Calculated properties

Formula	Symmetry	Case	Functional	Result	experiment
K2CaPbI6	Fm-3m, no. 225	-	MGGAC	onset of strong absorption (10 per μm) 4.201 eV; reflectance at 589 nm 9.829 %; refractive index at 589 nm 1.913; extinction coefficient at 589 nm 0.000; refractive index at 193 nm 1.193; extinction coefficient at 193 nm 1.086	-
WTeO6	P3, no. 143	-	HSE06	onset of strong absorption (10 per μm) 4.055 eV; reflectance at 589 nm 16.32 %; refractive index at 589 nm 2.356; extinction coefficient at 589 nm 0.000; refractive index at 193 nm 1.585; extinction coefficient at 193 nm 1.297	-
Ga4P3Bi	I-42m, no. 121	-	B3LYP	onset of strong absorption (10 per μm) 2.554 eV; reflectance at 589 nm 33.79 %; refractive index at 589 nm 3.770; extinction coefficient at 589 nm 0.155; refractive index at 193 nm 1.653; extinction coefficient at 193 nm 2.937	-
MoSbF6	R-3, no. 148	in the unit cell of MoBiF6	PBEsol	onset of strong absorption (10 per μm) 4.131 eV; reflectance at 589 nm 10.51 %; refractive index at 589 nm 1.899; extinction coefficient at 589 nm 0.288; refractive index at 193 nm 1.484; extinction coefficient at 193 nm 0.198	-
ZnIn2SnSb4	Fmm2, no. 42	-	r2SCAN	onset of strong absorption (10 per μm) 1.315 eV; reflectance at 589 nm 40.19 %; refractive index at 589 nm 3.724; extinction coefficient at 589 nm 1.609; refractive index at 193 nm 0.764; extinction coefficient at 193 nm 2.125	-
C5H3BrN2O2	P1, no. 1	pressurized to 4 GPa	DD-r2SCANH+SOC	onset of strong absorption (10 per μm) 4.192 eV; reflectance at 589 nm 11.00 %; refractive index at 589 nm 1.993; extinction coefficient at 589 nm 0.000; refractive index at 193 nm 1.946; extinction coefficient at 193 nm 0.741	-
InGa3AsSb3	Amm2, no. 38	-	HSE06	onset of strong absorption (10 per μm) 1.826 eV; reflectance at 589 nm 41.18 %; refractive index at 589 nm 4.326; refractive index at 193 nm 1.085; extinction coefficient at 193 nm 2.617	-
AgBC4As4	P-43m	-	GW (G0W0 from HSE06)	onset of strong absorption (10 per μm) 5.006 eV; reflectance at 589 nm 10.45 %; refractive index at 589 nm 1.956; extinction coefficient at 589 nm 0.000; refractive index at 193 nm 1.242; extinction coefficient at 193 nm 1.273	-
CsKSF6	P312, no. 149	-	PBEsol	onset of strong absorption (10 per μm) 4.058 eV; reflectance at 589 nm 6.402 %; refractive index at 589 nm 1.677; extinction coefficient at 589 nm 0.000; refractive index at 193 nm 1.965; extinction coefficient at 193 nm 0.214	-
Ba3In2O6	I4/mmm	-2.4% biaxial strain in the (001) plane	r2SCAN	onset of strong absorption (10 per μm) 4.234 eV; extinction coefficient at 589 nm 0.004; refractive index at 193 nm 2.414; extinction coefficient at 193 nm 0.719	-
Al4CO4	Cmc21	-1% uniaxial strain along [100]	PBEsol	onset of strong absorption (10 per μm) 5.080 eV; reflectance at 589 nm 9.866 %; refractive index at 589 nm 1.916; extinction coefficient at 589 nm 0.000; refractive index at 193 nm 2.370; extinction coefficient at 193 nm 0.801	unstrained Al4CO4 (orthorhombic): refractive index 1.985 (at 589 nm, least principal value)
montroydite (HgO)	-	-1.6% strain applied along the [010] axis	HSE06+D3(BJ)	onset of strong absorption (10 per μm) 3.511 eV; reflectance at 589 nm 17.97 %; refractive index at 589 nm 2.471; extinction coefficient at 589 nm 0.000; refractive index at 193 nm 2.184; extinction coefficient at 193 nm 1.294	unstrained HgO (yellow, Pnma): refractive index 2.37
Pd2GeS6	C2/m, no. 12	-	HSE06+D3(BJ)	onset of strong absorption (10 per μm) 1.755 eV; reflectance at 589 nm 45.55 %; refractive index at 589 nm 4.756; extinction coefficient at 589 nm 1.345; refractive index at 193 nm 1.851; extinction coefficient at 193 nm 1.110	-
CaCdC2O6	R-3, no. 148	-	r2SCAN	onset of strong absorption (10 per μm) 5.574 eV; reflectance at 589 nm 7.124 %; refractive index at 589 nm 1.728; extinction coefficient at 589 nm 0.000; refractive index at 193 nm 2.079; extinction coefficient at 193 nm 0.290	-
SO3	P-421c, no. 114	-	rev-vdW-DF2	onset of strong absorption (10 per μm) 6.147 eV; reflectance at 589 nm 7.718 %; refractive index at 589 nm 1.769; extinction coefficient at 589 nm 0.000; refractive index at 193 nm 2.425; extinction coefficient at 193 nm 0.497	-
AlAsSiS	P3m1, no. 156	under biaxial strain of +1% in the (0001) plane	rev-vdW-DF2	onset of strong absorption (10 per μm) 2.308 eV; reflectance at 589 nm 32.89 %; refractive index at 589 nm 3.665; extinction coefficient at 589 nm 0.289; refractive index at 193 nm 1.534; extinction coefficient at 193 nm 2.918	-
K2CuAgHf2O6	Amm2	-	r2SCAN	onset of strong absorption (10 per μm) 3.340 eV; reflectance at 589 nm 13.47 %; refractive index at 589 nm 2.159; extinction coefficient at 589 nm 0.000; refractive index at 193 nm 1.927; extinction coefficient at 193 nm 0.766	-
BaAlInPo4	P422, no. 89	-	r2SCAN	onset of strong absorption (10 per μm) 1.838 eV; reflectance at 589 nm 35.26 %; refractive index at 589 nm 3.480; extinction coefficient at 589 nm 1.196; refractive index at 193 nm 1.267; extinction coefficient at 193 nm 2.032	-
SeO2	Pmc21, no. 26	-	r2SCAN+D3(BJ)	onset of strong absorption (10 per μm) 4.460 eV; reflectance at 589 nm 13.64 %; refractive index at 589 nm 2.171; extinction coefficient at 589 nm 0.000; refractive index at 193 nm 2.264; extinction coefficient at 193 nm 1.367	SeO2 (P42/mbc): refractive index 1.76 (at 589 nm)
GaAlNP	Pmn21, no. 31	-	HSE06+D3(BJ)	onset of strong absorption (10 per μm) 3.128 eV; reflectance at 589 nm 24.13 %; refractive index at 589 nm 2.928; extinction coefficient at 589 nm 0.093; refractive index at 193 nm 2.819; extinction coefficient at 193 nm 2.359	-
Rb2AgBiF6	Fm-3m, no. 225	in the unit cell of Rb2AgYF6	DD-r2SCANH	onset of strong absorption (10 per μm) 6.653 eV; reflectance at 589 nm 4.512 %; refractive index at 589 nm 1.539; extinction coefficient at 589 nm 0.000; refractive index at 193 nm 1.925; extinction coefficient at 193 nm 0.000	-
Ruddlesden-Popper Ba2ZrO4	I4/mmm, no. 139	+3% strain applied along the [001] axis	PBEsol	onset of strong absorption (10 per μm) 4.121 eV; reflectance at 589 nm 14.96 %; refractive index at 589 nm 2.262; extinction coefficient at 589 nm 0.000; refractive index at 193 nm 2.168; extinction coefficient at 193 nm 1.093	-
Al2SiO5	Pnnm, no. 58	pressurized to 16 GPa	GW (G0W0 from HSE06)	onset of strong absorption (10 per μm) 10.39 eV; reflectance at 589 nm 4.590 %; refractive index at 589 nm 1.545; extinction coefficient at 589 nm 0.000; refractive index at 193 nm 1.617; extinction coefficient at 193 nm 0.000	Al2SiO5 (andalusite, Pnnm) at ambient pressure: refractive index 1.63 (mean of principal indices)
Cu2B2S3Se	Pc, no. 7	-	sX-LDA	onset of strong absorption (10 per μm) 3.691 eV; reflectance at 589 nm 23.60 %; refractive index at 589 nm 2.890; extinction coefficient at 589 nm 0.000; refractive index at 193 nm 2.092; extinction coefficient at 193 nm 1.467	-